We ran r2SCAN on ZnCd4S3Se2 in Immm (remark: doubtful: the cell and its end members may not have kept one structure) and found that its energy of mixing from Cd5S3Se2 and Zn5S3Se2 in the Immm structure is 19.23 meV/atom.